r2SCAN+rVV10 predicts that a surface Mo atom (bonded to 2 O and 10 Mo, and to O of the adsorbate; 1.1 Å below the adsorbate-free surface's top heavy atom) beside intact adsorbed CoCp(CO)2 on Mo(110) with one threefold-site O atom per two top-layer Mo atoms (2×1 periodicity) (adsorbed at an areal density of 0.89/nm²) has a minimum Mo–O bond length of 2.04 angstrom, a longest Mo–O bond length of 2.11 angstrom, a shortest Mo–Mo bond length of 2.63 angstrom, a largest bonded Mo–Mo distance of 3.19 angstrom and an interatomic distance of the Mo-O bond (substrate to adsorbate) of 2.28 angstrom.